Computed values

PdSn$_{2}$(311) slab (Cmce, No. 64) by r2SCAN → surface energy 0.64 J m-2
Na2GeTeO6 (R3), (0001) surface by r2SCAN → surface energy 0.39 J m-2
CuMg24Cd7O31F (Cm), (121) surface by r2SCAN (remark: may be polar) → surface energy 1.54 J m-2
thorium oxycarbonate (ThO(CO$_{3}$)) (P$\bar{6}$2c, No. 190), (11$\bar{2}$0) face by r2SCAN+rVV10 → surface energy 1.24 J m-2